Calculated properties

compound; space group; method; result
BaAlGe; P6₃/mmc; r2SCAN meta-GGA; enthalpy of formation -0.58 eV atom⁻¹
Hf3Hg; R3m; r2SCAN meta-GGA; incompressibility 108 GPa
Ba3CrTe5; P63/mcm; r2SCAN meta-GGA; "ρ 5.92 g/cm³; E_compound − E_competing phases 58 meV/atom; crystal binding energy relative to isolated atoms 3.81 eV atom⁻¹; Fermi-level density of states 0.21 per eV per atom"
LaMnFeS₄; I222; r2SCAN meta-GGA; mean atomic volume 22.0 Å^3/atom